HSE06 gives orthorhombic Cd$_{2}$InO$_{2}$(BO$_{3}$) in Pbam a theoretical least direct gap of 2.92 eV and a theoretical band gap with spin-orbit coupling of 2.86 eV.
HSE06 gives orthorhombic SrCaZnBi$_{2}$ in Cmc2$_{1}$ a theoretical least direct gap of 0.42 eV.
HSE06 gives MgScReN4 in Cmcm a theoretical least direct gap of 2.44 eV and a theoretical band gap with spin-orbit coupling of 2.29 eV.
HSE06 gives monoclinic ScGaAl$_{2}$O$_{6}$ in P2$_{1}$/m a theoretical least direct gap of 5.93 eV.
HSE06 predicts that RuC in F-43m has a theoretical least direct gap of 1.78 eV, a theoretical band gap with spin-orbit coupling of 1.28 eV, a density of 8.23 g/cm³ and an energy above competing phases of 373 meV/atom.
r2SCANh gives tetragonal BaPbS$_{4}$ in I4 a theoretical least direct gap of 2.42 eV, a density of 5.03 g/cm³ and an energy above competing phases of 51 meV/atom.
HSE06 gives orthorhombic GaAlSiO$_{5}$ in Pnma a theoretical least direct gap of 6.23 eV.
HSE06 predicts that monoclinic Hg$_{2}$(HF)(OH)$_{2}$F$_{2}$ in P2$_{1}$ has a theoretical least direct gap of 3.02 eV and a theoretical band gap with spin-orbit coupling of 2.95 eV.
HSE06+D3 predicts that orthorhombic B$_{3}$As$_{2}$P in Imm2 has a theoretical least direct gap of 2.50 eV, a theoretical band gap with spin-orbit coupling of 1.72 eV, a density of 4.72 g/cm³ and an energy above competing phases of 6 meV/atom.
r2SCAN+rVV10 predicts that Tl2Nb4O11 in C2/m has a theoretical least direct gap of 1.87 eV.
r²SCAN gives monoclinic ordered Sc$_{0.25}$Ga$_{0.75}$N in Cm a theoretical least direct gap of 2.67 eV.
r²SCAN predicts that monoclinic ordered GeSe$_{1.5}$S$_{0.5}$ in P2 has a theoretical least direct gap of 1.35 eV.
HSE06 gives monoclinic RaSi$_{3}$O$_{7}$ in P2$_{1}$ a theoretical least direct gap of 6.39 eV, a theoretical band gap with spin-orbit coupling of 6.31 eV, a density of 4.05 g/cm³ and an energy above competing phases of 20 meV/atom.
HSE06 gives rhombohedral SrAgTiTaO$_{6}$ in R3 a theoretical least direct gap of 3.40 eV and a theoretical band gap with spin-orbit coupling of 3.24 eV.
HSE06 predicts that TiP2O7 in P-1 has a theoretical least direct gap of 4.75 eV.
HSE06 predicts that Cu(N2)(AsF6) in Pna21 has a theoretical least direct gap of 4.50 eV and a theoretical band gap with spin-orbit coupling of 4.44 eV.